According to DFT (PBEsol), Ti4AuIn3 in P4/mmm, no. 123 has a frequency of the lowest Γ-point optical mode (negative values denote imaginary frequencies) of 57.30 cm⁻¹.

According to PET-OMat-S (machine-learned potential), CoPTe in P21/c, no. 14 has a frequency of the lowest Γ-point optical mode (negative values denote imaginary frequencies) of 94.13 cm⁻¹.

According to DFT (PBEsol), Cu2InSn in Pmmn, no. 59 has a frequency of the lowest Γ-point optical mode (negative values denote imaginary frequencies) of 43.47 cm⁻¹.

At the DFT (PBEsol) level, AcHO2 in P21, no. 4 shows a frequency of the lowest Γ-point optical mode (negative values denote imaginary frequencies) of 95.71 cm⁻¹.

At the PET-MAD-S 1.6 (machine-learned potential) level, Mg5VRh6 in Cmmm, no. 65 shows a frequency of the lowest Γ-point optical mode (negative values denote imaginary frequencies) of 106.1 cm⁻¹.

At the DFT (PBEsol) level, Ca3FeN3 in Cmcm, no. 63 shows a frequency of the lowest Γ-point optical mode (negative values denote imaginary frequencies) of 115.1 cm⁻¹.

According to PET-OMat-S (machine-learned potential), Zr2Co2Cu in P4/mbm, no. 127 has a frequency of the lowest Γ-point optical mode (negative values denote imaginary frequencies) of 45.78 cm⁻¹.

According to MACE-MPA-0+D3(BJ) (machine-learned potential), ScBiO4 in P2/c, no. 13 has a frequency of the lowest Γ-point optical mode (negative values denote imaginary frequencies) of 100.0 cm⁻¹.

At the Stillinger-Weber (force field) level, Cd4ZnSSe4 in R3m shows a frequency of the lowest Γ-point optical mode (negative values denote imaginary frequencies) of 40.40 cm⁻¹.

At the DFT (PBEsol) level, BaAu2BiSb in P4/nmm, no. 129 shows a frequency of the lowest Γ-point optical mode (negative values denote imaginary frequencies) of -34.47 cm⁻¹.

According to PET-OMat-S (machine-learned potential), Fe2Co4CGe2 in I4/mmm has a frequency of the lowest Γ-point optical mode (negative values denote imaginary frequencies) of 71.01 cm⁻¹.

According to DFT (PBEsol), Mg4RhNi in I422, no. 97 has a frequency of the lowest Γ-point optical mode (negative values denote imaginary frequencies) of 69.86 cm⁻¹.